Simulation summary

hybrid DFT (HSE06) run on ordered Cs0.5Rb0.5Cd0.5Hg0.5Sb in #156, neutral vacancy on the Rb sublattice (VRb), supercell size: 24 atoms (remark: doubtful) finished: net magnetic moment of the simulation cell (spin only) = 0.500 μB, highest spin moment of any atom = 0.069 μB
AK13 run on 2H-CuO2Y in #194, Ni substitutional on Cu (NiCu), 1 of 8 replaced finished: net magnetic moment of the simulation cell (spin only) = 0.998 μB, highest spin moment of any atom = 0.943 μB
DFT-PBEsol run on ordered Mg0.375Cd0.125Zn0.5O in #5, Ni substitutional on Zn (NiZn) (site 1 of 3), 1 of 8 replaced finished: net magnetic moment of the simulation cell (spin only) = 2.07 μB, highest spin moment of any atom = 1.529 μB
hybrid DFT (HSE06) run on Cd4Hg2Se3Te3 in #156, Au substitutional on Hg (AuHg) (next to 1 Se and 3 Te), 1 of 6 replaced (remark: doubtful) finished: net magnetic moment of the simulation cell (spin only) = 0.000 μB, highest spin moment of any atom = 0.000 μB
PBEsol+SOC run on ordered Sc0.125In0.125Al0.75N in #156, neutral vacancy on the Al sublattice (VAl) (site 3 of 6), supercell size: 48 atoms finished: net magnetic moment of the simulation cell (spin only) = 2.999 μB, highest spin moment of any atom = 0.464 μB, largest single-atom μ_orb (magnitude) = 0.003 μB
r2SCAN+D4 run on pyrite-type O2Zn, Al substitutional on Zn (AlZn), 1 of 16 replaced finished: net magnetic moment of the simulation cell (spin only) = 1 μB, highest spin moment of any atom = 0.061 μB
PBEsol+U run on TiVO4 in P21/m, Br substituting for O (site 4 of 4), 1 in 16 finished: net magnetic moment of the simulation cell (spin only) = 5 μB, highest spin moment of any atom = 1.725 μB
BEEF-vdW run on Ag2Bi2O2SSe in P4mm, P substituting for Se, 1 in 4 (remark: doubtful: the moment doesn't fit the electron count, so bands are partly filled on this k-mesh) finished: net magnetic moment of the simulation cell (spin only) = 0.629 μB, highest spin moment of any atom = 0.132 μB
MS-PBEl run on ordered In0.625Al0.375Sb in #8, neutral vacancy on the In sublattice (VIn) (site 4 of 5), supercell size: 48 atoms (remark: doubtful: the moment doesn't fit the electron count, so bands are partly filled on this k-mesh) finished: net magnetic moment of the simulation cell (spin only) = 0.539 μB, highest spin moment of any atom = 0.053 μB
DFT (r2SCAN) run on Cu3Ga3SiSe8 in P-4, Mn substituting for Cu (site 2 of 2), 1 in 6 (remark: doubtful: the moment doesn't fit the electron count, so bands are partly filled on this k-mesh) finished: net magnetic moment of the simulation cell (spin only) = 4.223 μB, highest spin moment of any atom = 4.144 μB
hybrid DFT (HSE06) run on Mo2VReTe8 in Pmm2, Br substituting for Te (next to 2 Mo and 1 Re), 12.5% Br (remark: doubtful) finished: net magnetic moment of the simulation cell (spin only) = 0.332 μB, highest spin moment of any atom = 1.631 μB
PBEsol+D3 run on ordered Ge0.75Si0.25C in #187, neutral native Ge interstitial (Ge_i), supercell size: 32 atoms finished: net magnetic moment of the simulation cell (spin only) = 0.000 μB, highest spin moment of any atom = 0.000 μB
vdW-DF2 run on BaO12Sc2Se4 in #2, Bi substitutional on Se (BiSe) (site 2 of 2), 1 of 8 replaced finished: net magnetic moment of the simulation cell (spin only) = 1.001 μB, highest spin moment of any atom = 0.244 μB
r2SCAN+D3(BJ)-ATM run on ordered Mg0.375Cd0.625Te in #6, neutral vacancy on the Mg sublattice (VMg) (site 1 of 3), supercell size: 32 atoms finished: net magnetic moment of the simulation cell (spin only) = 2 μB, highest spin moment of any atom = 0.344 μB
r2SCAN+rVV10 run on F2NbS2 in #2, neutral vacancy on the F sublattice (VF) (site 1 of 2), supercell size: 30 atoms finished: net magnetic moment of the simulation cell (spin only) = 1 μB, highest spin moment of any atom = 0.531 μB
r2SCAN+D3(BJ) run on GeSe6Ti in #2, vanadium substitutional on Ti, 1 of 4 replaced finished: net magnetic moment of the simulation cell (spin only) = 1 μB, highest spin moment of any atom = 1.217 μB
hybrid DFT (HSE06) run on Te3V2 in #167, neutral vacancy on the vanadium sublattice (v_V), supercell size: 30 atoms finished: net magnetic moment of the simulation cell (spin only) = 1.52 μB, highest spin moment of any atom = 2.404 μB
mTASK run on CrLaO8P2 in #147, neutral Cr on the P site (CrP), supercell size: 36 atoms finished: net magnetic moment of the simulation cell (spin only) = 10 μB, highest spin moment of any atom = 3.067 μB
HLE17 run on Cs2TeI4 in I4/mmm, Bi substituting for Te, 1 in 4 finished: net magnetic moment of the simulation cell (spin only) = 1 μB, highest spin moment of any atom = 0.485 μB
DFT-PBEsol run on CdCl4CuH8O4 in #2, F substitutional on Cl (FCl) (2-fold site), 1 of 12 replaced finished: net magnetic moment of the simulation cell (spin only) = 3 μB, highest spin moment of any atom = 0.633 μB
r2SCAN+rVV10 run on Ba2FeNbO6 in #225, N substitutional on O (NO), 1 of 24 replaced (remark: not the ground state) finished: net magnetic moment of the simulation cell (spin only) = 19 μB, highest spin moment of any atom = 4.054 μB
DFT (LDA) run on Zn2SiO4 in I-42d, Pd substituting for Zn, 1 in 12 finished: net magnetic moment of the simulation cell (spin only) = 1.999 μB, highest spin moment of any atom = 1.271 μB
DFT (r2SCAN) run on ordered In0.2Ga0.8P in #160, neutral vacancy on the Ga sublattice (VGa) (site 2 of 4), supercell size: 30 atoms (remark: doubtful) finished: net magnetic moment of the simulation cell (spin only) = 0.938 μB, highest spin moment of any atom = 0.246 μB
TASK run on GeSe2 in #122, Bi substitutional on Se (BiSe), 1 of 32 replaced finished: net magnetic moment of the simulation cell (spin only) = 1 μB, highest spin moment of any atom = 0.351 μB